| Formula | Symmetry | Case | Theory | Remark | Critical defect concentration for a 10% drop in κ_L at 300 K [per cm³] | Critical defect concentration for a 50% drop in κ_L at 300 K [per cm³] |
|---|---|---|---|---|---|---|
| wurtzite gallium mononitride | P6_3mc, No. 186 | Al at an interstitial site (Al_{i}), charge state +1, free-carrier scattering neglected, directionally averaged | PBEsol (partly with r2SCAN force constants) + T-matrix and Boltzmann transport | the same calculation in r2SCAN missed its lab check on dopants that give free carriers; the defect's scattering is probably a little low; rough, as an atom is too loosely held to be harmonic | 3.1e+18 | 4.8e+19 |
| 3C-carborundum | - | C-site Ca (CaC), q = +2, Ca relaxed off-site, no electron–phonon scattering | r2SCAN + T-matrix and Boltzmann transport | this method missed its lab check on dopants that give free carriers; the defect's scattering is probably a little low; may not be converged in the phonon mesh | 2.1e+18 | 4.2e+19 |